First-principles data

compound & space group & functional & net magnetic moment [μB per atom] \\
\hline
orthorhombic NiMnO$_2$(OH) & Cmc2$_1$ & r2SCAN+U & 0.00 \\